Formula, System, Theory, Magnitude of the Ca displacement from its lattice site for defect charge +1 [Å]
C-type dysprosium sesquioxide, "Ca_{Dy} defect, Wyckoff 8a site, 6-fold coordinated by O, mean neighbour distance 2.28 Å", DD-RSH-CAM, 0.11